Simulation summary

We ran DFT-r2SCAN on NaAuBaTeSe (P2) and found that its static dielectric constant is 11.1. When WIr2Ga (P4/mmm) is calculated with PET-OMat-S (machine-learned potential), the ΔE$_{f}$ is -0.37 eV/atom. When trigonal Sn$_{2}$WMoSe$_{8}$ (P3m1, #156) is calculated with DFT (LDA), the density of states within about 0.4 eV of the Fermi energy is 0.257 states/eV per atom. When hexagonal TiTaAlN (P$\bar{6}$m2, #187) is calculated with DFT-r2SCAN, the electrical resistivity at 300 K is 26.5 μΩ·cm. When tetragonal BaMg$_{2}$Cu$_{2}$ (I4/mmm, #139) (+0.75% [001] uniaxial strain) is calculated with DFT-r2SCAN, the a is 4.388 Å, the length of lattice vector c is 12.27 Å, the mass density is 4.400 g/cm3, the mean nearest-neighbor separation is 2.854 Å, the shortest Ba nearest-neighbour distance is 3.373 Å and the distance from Ba to its farthest first-shell neighbor is 3.772 Å. When rhombohedral MgGeTe$_{2}$ (R$\bar{3}$m, #166) is calculated with DFT-PBEsol, the ΔE$_{f}$ is -0.43 eV/atom. We ran DFT-r2SCAN on stannite Cu$_{2}$CdSnSe$_{4}$ (I$\bar{4}$2m, #121) (-3.6% (100) biaxial strain) (remark: without LO-TO splitting) and found that its ω$_{max}$(Γ) is 235 1/cm. When orthorhombic In$_{3}$P$_{2}$As (C222, #21) is calculated with DFT-r2SCAN, the lowest zone-centre optic mode frequency (negative when imaginary) is 58.59 1/cm, the directionally averaged lattice thermal conductivity κ$_{L}$ at 300 K is 38.37 W/m·K and the isotropic average of the lattice thermal conductivity tensor at 300 K in the absence of isotopic disorder is 38.51 W/m·K. We ran PET-OMat-S (machine-learned potential) on TiGeAs (I4mm) and found that its elastic modulus C$_{44}$ is 91.80 GPa, its Hill-averaged Poisson ratio is 0.195, its longitudinal sound velocity v$_{l}$ (polycrystalline) is 5.629 km/s, its transverse wave speed c$_{T}$ in a polycrystalline solid is 3.466 km/s and its Debye temperature Θ$_{D}$ from the average sound velocity is 447.6 K. We ran PBEsol+SOC on trigonal W$_{3}$Se$_{4}$Te$_{2}$ (P$\bar{3}$m1, #164) and found that its density of states within about 0.2 eV of the Fermi energy is 0.299 states/eV per atom. When tetragonal TiPt$_{2}$Cu (I4/mmm, #139) is calculated with TM, the density of states within about 0.2 eV of the Fermi energy is 0.431 states/eV per atom and the ⟨v$_{F}$⟩ is 5.009 10⁵ m/s. We ran rMS-RPBEl on tetragonal TiIrCo$_{2}$ (P4/mmm, #123) and found that its mean atomic volume is 12.3 Å³ per atom. We ran DFT-r2SCAN on cubic V$_{6}$IrGa (Pm$\bar{3}$, #200) and found that its electrical resistivity at 300 K is 78.8 μΩ·cm. When trigonal HfTi$_{2}$GeC$_{4}$ (P3m1, #156) is calculated with HISS+SOC, the theoretical lowest direct bandgap is 1.886 eV. When trigonal MgCd$_{2}$S$_{2}$Te (P3m1, #156) is calculated with DFT-PBEsol, the elastic modulus C$_{44}$ is 12.38 GPa, the Hill-averaged Poisson ratio is 0.360, the longitudinal sound velocity v$_{l}$ (polycrystalline) is 3.978 km/s, the transverse wave speed c$_{T}$ in a polycrystalline solid is 1.859 km/s and the Debye temperature Θ$_{D}$ from the average sound velocity is 207.6 K. When Ti3Ir2ZnGa2Al (Amm2) is calculated with DFT-r2SCAN, the ΔE$_{f}$ is -0.67 eV/atom.